Calculated properties

gaseous BMe(OtBu), name: (tert-butoxo)(methyl)boron | G0W0@ωB97X-D3(BJ)//ωB97X-D3(BJ) (remark: not checked against measurements) | electron binding energy of occupied level 13, numbered downward from the highest with degenerate levels taken together 15.8 eV | electron binding energy of occupied level 14, numbered downward from the highest with degenerate levels taken together 16.8 eV | electron binding energy of occupied level 15, numbered downward from the highest with degenerate levels taken together 19.5 eV | electron binding energy of occupied level 16, numbered downward from the highest with degenerate levels taken together 22.6 eV | electron binding energy of occupied level 17, numbered downward from the highest with degenerate levels taken together 25.5 eV | electron binding energy of occupied level 18, numbered downward from the highest with degenerate levels taken together 31.6 eV
gaseous Zr(SiMe3)Cl3, name: trichloro(trimethylsilyl)zirconium | G0W0@ωB97X-D3(BJ)//ωB97X-D3(BJ) (remark: not checked against measurements) | electron binding energy of occupied level 13, numbered downward from the highest with degenerate levels taken together 24.5 eV | electron binding energy of occupied level 14, numbered downward from the highest with degenerate levels taken together 38.0 eV
gaseous MoEtCl4, name: tetrachloro(ethyl)molybdenum | G0W0@ωB97X-D3(BJ)//ωB97X-D3(BJ) (remark: not checked against measurements) | electron binding energy of occupied level 13, numbered downward from the highest with degenerate levels taken together 14.0 eV | electron binding energy of occupied level 14, numbered downward from the highest with degenerate levels taken together 14.1 eV | electron binding energy of occupied level 15, numbered downward from the highest with degenerate levels taken together 14.2 eV | electron binding energy of occupied level 16, numbered downward from the highest with degenerate levels taken together 14.9 eV | electron binding energy of occupied level 17, numbered downward from the highest with degenerate levels taken together 16.1 eV | electron binding energy of occupied level 18, numbered downward from the highest with degenerate levels taken together 16.9 eV
gaseous NiCl2(py), name: dichloro(pyridine)nickel | G0W0@ωB97X-D3(BJ)//ωB97X-D3(BJ) (remark: not checked against measurements) | electron binding energy of occupied level 13, numbered downward from the highest with degenerate levels taken together 11.7 eV | electron binding energy of occupied level 14, numbered downward from the highest with degenerate levels taken together 11.9 eV | electron binding energy of occupied level 15, numbered downward from the highest with degenerate levels taken together 12.5 eV | electron binding energy of occupied level 16, numbered downward from the highest with degenerate levels taken together 12.5 eV | electron binding energy of occupied level 17, numbered downward from the highest with degenerate levels taken together 12.8 eV | electron binding energy of occupied level 18, numbered downward from the highest with degenerate levels taken together 13.2 eV
gaseous SiF4(py), name: tetrafluoro(pyridine)silicon | G0W0@ωB97X-D3(BJ)//ωB97X-D3(BJ) | electron binding energy of occupied level 13, numbered downward from the highest with degenerate levels taken together 17.2 eV | electron binding energy of occupied level 14, numbered downward from the highest with degenerate levels taken together 17.4 eV | electron binding energy of occupied level 15, numbered downward from the highest with degenerate levels taken together 17.5 eV | electron binding energy of occupied level 16, numbered downward from the highest with degenerate levels taken together 19.2 eV | electron binding energy of occupied level 17, numbered downward from the highest with degenerate levels taken together 19.5 eV
gaseous ZrCl2(NMe2), name: dichloro(dimethylamido)zirconium | G0W0@ωB97X-D3(BJ)//ωB97X-D3(BJ) (remark: not checked against measurements) | electron binding energy of occupied level 13, numbered downward from the highest with degenerate levels taken together 16.4 eV | electron binding energy of occupied level 14, numbered downward from the highest with degenerate levels taken together 20.5 eV | electron binding energy of occupied level 15, numbered downward from the highest with degenerate levels taken together 23.5 eV | electron binding energy of occupied level 16, numbered downward from the highest with degenerate levels taken together 24.1 eV | electron binding energy of occupied level 17, numbered downward from the highest with degenerate levels taken together 27.8 eV | electron binding energy of occupied level 18, numbered downward from the highest with degenerate levels taken together 36.9 eV
gaseous IrH(PF3)4, name: hydridotetrakis(trifluorophosphine)iridium | G0W0@ωB97X-D3(BJ)//ωB97X-D3(BJ) (remark: not checked against measurements) | electron binding energy of occupied level 13, numbered downward from the highest with degenerate levels taken together 19.6 eV | electron binding energy of occupied level 14, numbered downward from the highest with degenerate levels taken together 19.7 eV | electron binding energy of occupied level 15, numbered downward from the highest with degenerate levels taken together 20.1 eV | electron binding energy of occupied level 16, numbered downward from the highest with degenerate levels taken together 22.8 eV | electron binding energy of occupied level 17, numbered downward from the highest with degenerate levels taken together 23.1 eV | electron binding energy of occupied level 18, numbered downward from the highest with degenerate levels taken together 38.6 eV
gaseous TaCl2(OMe), name: dichloro(methoxo)tantalum | G0W0@ωB97X-D3(BJ)//ωB97X-D3(BJ) (remark: not checked against measurements; spin-contaminated) | electron binding energy of occupied level 13, numbered downward from the highest with degenerate levels taken together 31.6 eV